Computed values

[HSE06 (partly with r²SCAN force constants) + T-matrix and Boltzmann transport] β-Si3N4 (P63/m), interstitial C, charge -2, no free-carrier scattering, 1e20 defects/cm³, averaged over directions (remark: the same calculation in r2SCAN missed its lab check on dopants that give free carriers; the defect's scattering is probably a little low; this method makes the pure crystal's conductivity far too high): 1/κ_defective − 1/κ_pristine at 300 K = 6.7 m K/kW